Computed values

Task: estimate the RPBE//rev-vdW-DF2 result for the surface reaction SiH4_ads → SiH3_ads + H_ads on C54-type TiSi2(131) terminated by both Si and Ti atoms (axis convention a < b < c).
Answer: activation energy from the adsorbed reactant 0.06 eV and transition-state level on the energy profile, with the gas-phase reactant as zero -0.37 eV

Task: estimate the RPBE//rev-vdW-DF2 result for CH3CH2OH* → CH2CH2OH* + H* on ethylbenzene-precovered Mo(110) (1.7 molecules/nm²) (1.75 nm² cell, PhEt: ethylbenzene) (remark: the search may have missed a lower arrangement of the layer; the reactant is unbound in this method, so this means little).
Answer: activation energy from the adsorbed reactant 1.02 eV

Q: What does r2SCAN+rVV10//rev-vdW-DF2 give for O elimination from cyclo[CH(O)CHCH2CH2CHCH]* on Rh(100) to give chd* + O* (chd: 1,3-cyclohexadiene) (remark: the same calculation in rev-vdW-DF2 missed its lab check)?
A: The activation energy from the adsorbed reactant is 0.97 eV.

Task: estimate the rev-vdW-DF2 result for the reaction CoCp2* → Co(cyclo[CCHCHCHCH])(Cp)* + H* on Co/Si-terminated CoSi(100) precovered with 1.9 (Cp) per nm² (1.56 nm² cell) (remark: this method missed its lab check on clean surfaces' barriers).
Answer: activation energy from the adsorbed reactant 0.21 eV and E_TS(covered) − E_TS(clean), both relative to the gas phase 0.02 eV

Task: estimate the r2SCAN+rVV10//rev-vdW-DF2 result for the reaction Ru(C6H6)(chd)* → Ru(C6H6)* + chd* on Ru(10-11) (chd: 1,3-cyclohexadiene) (remark: the same calculation in rev-vdW-DF2 missed its lab check; the path may rise further; only an estimate, as no saddle converged).
Answer: activation energy from the adsorbed reactant 1.26 eV and transition-state level on the energy profile, with the gas-phase reactant as zero -1.09 eV

Task: estimate the r2SCAN+rVV10//rev-vdW-DF2 result for MoO2Br2* → MoO2Br* + Br* on Si-terminated tetragonal MoSi2(112) with 16.9 preadsorbed Si atoms/nm² (surface cell area 1.24 nm²) (remark: the same calculation in rev-vdW-DF2 missed its lab check on clean surfaces' barriers; the surface itself rearranges; the layer rearranges into a lower form than its reference; the layer has a lower arrangement that the search missed; counts from the reactant's rearranged layer; the top may be too high, as its layer is in a higher form than the reactant's).
Answer: activation energy from the adsorbed reactant 0.13 eV

Task: estimate the RPBE//rev-vdW-DF2 result for the elementary step SiHN(CH3)2* → N(CH3)2* + SiH* on CoSi2(110) with mixed Co/Si termination.
Answer: activation energy from the adsorbed reactant 0.73 eV

Q: What does optB88-vdW//rev-vdW-DF2 give for the reaction ScCp3* → Sc(cyclo[CCHCHCHCH])Cp2* + H* on Al/Sc-terminated Al3Sc(111) precovered with 2.5 CH3CH(CH2)CH3 per nm² (surface cell area 2.03 nm²) (remark: the same calculation in rev-vdW-DF2 missed its lab check on clean surfaces' barriers)?
A: The activation energy from the adsorbed reactant is 0.45 eV and the E_TS(covered) − E_TS(clean), both relative to the gas phase is -0.83 eV.

Task: estimate the RPBE//rev-vdW-DF2 result for the reaction AlCpI* → Al(Cp)* + I* on Al/Cu-terminated θ-CuAl2(101) (remark: the top lies below the separated reactants or products).
Answer: activation energy from the adsorbed reactant -0.01 eV

Q: What does r2SCAN+rVV10//rev-vdW-DF2 give for the splitting of surface-bound N2H4 into 2 surface-bound NH2 fragments on the (111) face of iridium already carrying 2.9 PF3 per square nanometer (surface cell area 1.03 nm²) (remark: the same calculation in rev-vdW-DF2 missed its lab check on clean surfaces' barriers; the barrier may be too low, as DFT didn't follow the whole path)?
A: The activation energy from the adsorbed reactant is 0.38 eV, the reverse activation barrier from the separately adsorbed products is 1.50 eV and the E_TS(covered) − E_TS(clean), both relative to the gas phase is 0.06 eV.

Q: What does optB88-vdW//rev-vdW-DF2 give for the reaction AlFI* → AlF* + I* on Al-terminated Ni2Al3(10-11) (remark: the same calculation in rev-vdW-DF2 missed its lab check)?
A: The activation energy from the adsorbed reactant is 0.29 eV.

Task: estimate the rev-vdW-DF2 result for the reaction Ni(dmap)2* → Ni(dmap)* + dmap* on Al/Ni-terminated NiAl(110) precovered with 11.0 H per nm² (1.64 nm² cell, dmap: 1-dimethylamino-2-propoxide) (remark: this method missed its lab check on clean surfaces' barriers; the barrier may be far too high, as the path may not begin at the reactant's lowest pose; the saddle has no imaginary mode on a rigid slab; the surface itself rearranges; a lower path may have been missed; DFT didn't follow the whole path).
Answer: activation energy from the adsorbed reactant 0.66 eV

Q: What does RPBE//rev-vdW-DF2 give for the reaction Al(CH3)2Cl* → Al(CH3)Cl* + CH3* on Al-terminated Al3Ta(110) precovered with 7.2 Br per nm² (1.4 nm² cell) (remark: the surface itself rearranges; the layer rearranges into a lower form than its reference; the barrier may be far too high, as the path may not begin at the reactant's lowest pose; counts from the reactant's rearranged layer; the top may be too high, as its layer is in a higher form than the reactant's; may include a further rebuilding of the surface; the reactant is unbound in this method, so this means little)?
A: The activation energy from the adsorbed reactant is 1.37 eV.

Q: What does RPBE//rev-vdW-DF2 give for the reaction Ta(NH3)I* → Ta(NH2)(HI)* on N-terminated ε-TaN(10-11) (remark: the path's real top is probably higher; only an estimate, as no saddle converged)?
A: The activation energy from the adsorbed reactant is 1.70 eV.

Q: What does r2SCAN+rVV10//rev-vdW-DF2 give for the reaction HCHO* → CH2* + O* on Al-terminated D023-ZrAl3(110) (remark: the same calculation in rev-vdW-DF2 missed its lab check)?
A: The activation energy from the adsorbed reactant is 0.61 eV and the transition-state level on the energy profile, with the gas-phase reactant as zero is -1.34 eV.

Q: What does optB88-vdW//rev-vdW-DF2 give for ring opening of adsorbed cyclo[CCCCCHCH] to adsorbed CCCHCHCC on the mixed Si/Ti-terminated Ti5Si3(0001) surface (remark: the same calculation in rev-vdW-DF2 missed its lab check; the program warned about an electronic state)?
A: The activation energy from the adsorbed reactant is 0.97 eV.

Task: estimate the RPBE//rev-vdW-DF2 result for the reaction H2* → 2 H* on Si-terminated IrSi(011) (axes b < a < c) precovered with 7.6 Si per nm² (surface cell area 1.57 nm²).
Answer: activation energy from the adsorbed reactant 0.45 eV, reverse activation barrier from the separately adsorbed products 1.35 eV and transition-state level on the energy profile, with the gas-phase reactant as zero 0.49 eV

Task: estimate the rev-vdW-DF2 result for the reaction Ni(tmeda)Cl2* → Ni(tmeda)Cl* + Cl* on Ni/Si-terminated NiSi(010) (axes b < a < c) (tmeda: tetramethylethylenediamine) (remark: this method missed its lab check; the barrier may be too low, as DFT didn't follow the whole path; it probably has a faster way to split).
Answer: activation energy from the adsorbed reactant 0.18 eV and transition-state level on the energy profile, with the gas-phase reactant as zero -2.79 eV

Task: estimate the r2SCAN+rVV10//rev-vdW-DF2 result for the reaction cyclo[CCHCHCHCH]* → CHCHCHCHC* on Pt(111) (remark: the same calculation in rev-vdW-DF2 missed its lab check).
Answer: activation energy from the adsorbed reactant 1.33 eV

Task: estimate the RPBE//rev-vdW-DF2 result for the reaction Ru(chd)(CO)* → Ru(CO)* + chd* on Al/Ru-terminated RuAl(110) (chd: 1,3-cyclohexadiene) (remark: the saddle has no imaginary mode on a rigid slab; close to its periodic image, so may depend on the cell's size; DFT didn't follow the whole path).
Answer: activation energy from the adsorbed reactant 1.40 eV

Q: What does r2SCAN+rVV10//rev-vdW-DF2 give for the reaction Hf(MeCp)2(CH3)* → Hf(MeCp)2* + CH3* on Hf/N-terminated HfN(100) (remark: the same calculation in rev-vdW-DF2 missed its lab check)?
A: The activation energy from the adsorbed reactant is 0.55 eV.